First-principles data

- F5 Mg1 Sb1 (space group P2_1/c): r2SCAN+rVV10 net spin moment 0.00 μB/atom